compound & symmetry & system & theory & remark & result \\
\hline
monoclinic Li4SnPbS4Se2 & Cm & - & PET-OMAD-S (machine-learned potential) & - & bulk modulus 30 GPa \\
SrPdMnGe2 & I-4m2 & (100) surface, 8.5 Å film & r2SCAN & doubtful: it includes the strain energy of another functional's geometry & surface energy per unit area 1.17 J m-2 \\
tetragonal Cs2CuMnCl6 & I4/mmm & (1 0 0) slab, film 14.4 angstroms in thickness & r2SCAN+rVV10 & - & E_vac − EF 5.83 eV \\
TaNb2VN4 & P3m1 & - & PBEsol & - & elastic tensor component C33 836.2 GPa; elastic tensor component C44 237.5 GPa; Voigt-Reuss-Hill Poisson ratio ν_VRH 0.220; isotropic aggregate VP 8.226 km s⁻¹; polycrystalline transverse sound velocity 4.926 km s⁻¹; Debye temperature from elastic constants 750.1 K \\
trigonal Be2Zn4SSe5 & P3m1 & neutral Se_S, 48-atom cell, chemical potentials of the pure elements & TM & doubtful: it includes the strain energy of another functional's geometry & formation enthalpy 0.38 eV \\
trigonal Pd3AgCu2 & P-3m1 & (10-10) slab, film 9.4 angstroms in thickness & LDA & - & E_vac − EF 5.07 eV \\
orthorhombic InSbTe3 & Pnma & two-dimensional (2D) nanosheet, 4L & HSE06+D3(BJ) & - & electron effective mass m* 0.29 m0 \\
Ca2PtPd3Si4 & P-4m2 & - & r2SCAN+SOC & - & electronic DOS in a window of about ±0.4 eV centered on the Fermi energy 0.431 states/eV per atom \\